Simulation summary

We ran GGA-PBEsol on neutral copper on the palladium site (site 2 of 4) in Pd9CuIn2 [P4/mmm] (relative to the pure elements, supercell of 24 atoms) and found that its defect formation enthalpy ΔHf is 0.23 eV.